First-principles data

* Ru3Ir5 in I-4m2, (110) surface: r2SCAN work function 4.77 eV
* BaMg4Si3 in P4/mmm, (102) surface: r2SCAN work function 3.47 eV
* cubic V-Cr compound VCr(310) slab in Pm-3m, without spin polarization: PBEsol work function 3.98 eV
* rock-salt ruthenium monohydride(311) slab: r2SCAN work function 5.56 eV